First-principles data

r2SCAN meta-GGA gives LaNaO<sub>6</sub>Zr<sub>2</sub> in Pmn2<sub>1</sub> (remark: doubtful) a direction-averaged hole mass m<sub>h</sub> (harmonic mean) of 2.466 m_0.

PET-MAD-S 1.6 (machine-learned potential) gives InKS<sub>2</sub> in C2 an incompressibility of 14 GPa.

AM05 gives H<sub>4</sub>MgRb<sub>2</sub> in I4/mmm (using the Cs<sub>2</sub>MgH<sub>4</sub> cell parameters) an incompressibility of 8 GPa.

DFT (PBEsol) predicts that BeS<sub>3</sub>TeZn<sub>3</sub> in Imm2 (ordered, space group Cm, 42% unlike pairs) has an electron band mass of 0.21 m_0.

HSE06 hybrid DFT predicts that AlO (aluminum(II) oxide) in Imm2 has a calculated band gap of 3.13 eV.

optPBE-vdW predicts that PtS<sub>6</sub>Sn<sub>2</sub> in C2/m (-1.5% biaxial strain parallel to (001)) has a V/N of 22.4 Å³ per atom.

GAM gives MoNb<sub>2</sub>TaW<sub>4</sub> in R-3m a N(E) within ~0.2 eV of E<sub>F</sub> of 0.576 states/eV per atom.

r2SCAN meta-GGA gives Ta2Mo4C3 in Cm an E<sub>form</sub> of -0.33 eV atom⁻¹.

DFT (PBEsol) gives In<sub>2</sub>MgSe<sub>2</sub>Te<sub>2</sub> in C2 a direction-averaged hole mass m<sub>h</sub> (harmonic mean) of 0.219 m_0, an isotropic shear modulus μ (Hill approximation) of 13.78 GPa, a VRH-averaged elastic modulus E of 35.35 GPa, a ν<sub>H</sub> of 0.282 and a v<sub>L</sub> (polycrystal) of 2.998 km s⁻¹.

r2SCAN meta-GGA gives Ti2TaNi in Ama2 a D<sub>calc</sub> of 9.096 g cm⁻³, an average nearest-neighbor distance of 2.550 Å, an a of 4.936 Å, a lattice constant b of 7.056 Å, a unit-cell edge length c of 7.032 Å and a mean distance d<sub>avg</sub> of the 12 nearest atoms from the Ni site of 2.776 Å.

PET-OMat-S (machine-learned potential) predicts that GaMgPt<sub>2</sub> in Fm-3m (remark: doubtful: the cell is unstable against strain in DFT) has a C11 of 109.5 GPa, a C12 of 165.2 GPa and a C44 of 66.97 GPa.

SOGGA gives La2ScFeO6 in P-6m2 an E<sub>form</sub> of -2.57 eV atom⁻¹.

r2SCAN meta-GGA predicts that AgIr<sub>4</sub>Pt<sub>2</sub>Ru in R-3m has a N(E) within ~0.2 eV of E<sub>F</sub> of 0.885 states/eV per atom, an electron spin polarization in an energy window around E<sub>F</sub> of 4.18 % and a maximum atom-resolved spin moment of 1.712 μ_B.

HSE06 hybrid DFT predicts that OsCl<sub>4</sub> (osmium(IV) chloride) in Cmmm has a calculated band gap of 1.99 eV.

WC predicts that Cd<sub>2</sub>N<sub>4</sub>NbW in P-6m2 (P = 2.5 GPa) has a N(E) within ~0.2 eV of E<sub>F</sub> of 0.354 states/eV per atom.

PET-OMat-S (machine-learned potential) predicts that RuNiAl2 in P4/mmm (remark: without LO-TO splitting) has a maximum zone-center phonon frequency (no LO-TO splitting) of 376 1/cm.